Crystal & Symmetry & Case & Theory & Result & observed \\
\hline
3C-SiC & F-43m & +3% biaxial strain in the (110) plane & DFT-PBE & calculated E_gap 1.13 eV & unstrained SiC (3C, F-43m): band gap 2.39 eV \\
BeZnS₂ & P3m1 & +2% uniaxial strain along [0001] & DFT-r2SCAN & calculated E_gap 3.46 eV & - \\
WTiC & I-4m2 & on the lattice of WMoC & DFT (LDA) & density of states within about 0.2 eV of the Fermi energy 0.540 states/eV per atom & - \\
TiAlN₂ & P-4m2 & - & MACE-MPA-0 (machine-learned potential) & mean atomic volume 11.3 Å^3/atom & - \\
B2 ZnY & - & - & DFT-r2SCAN & electron-phonon coupling constant λ 0.573; electronic MFP λe (T = 300 K) 3.053 nm & - \\
AuGa2 & Fm-3m & +3% biaxial strain in the (001) plane, other dimensions held & DFT-PBEsol & density of states within about 0.2 eV of the Fermi energy 0.331 states/eV per atom; average Fermi velocity 10.98 10⁵ m/s; Drude plasma energy ħω_p averaged over directions 7.488 eV; unscreened plasma energy in the basal plane 7.572 eV; c-axis unscreened plasma energy 7.317 eV; direction-averaged resistivity scaling figure of merit (ρ0λ) 10.29 10⁻¹⁶ Ω m² & - \\
Li₃Ga₂ & R-3m & - & optB86b-vdW & density of states within about 0.2 eV of the Fermi energy 0.186 states/eV per atom & - \\
NiCuAl & I4mm & - & DFT-PBEsol & lowest q = 0 optical phonon frequency ν_opt (minus sign if imaginary) 205.8 cm⁻¹ & - \\